When Fr₂KScBr₆ (francium potassium scandium bromide) (space group Fm-3m) is calculated with r²SCAN+rVV10, the energy separation ΔE to the next valence band is 0.00 eV.
When CaNbO2N (space group P21/c) is calculated with r2SCAN, the energy separation ΔE to the next valence band is 0.00 eV.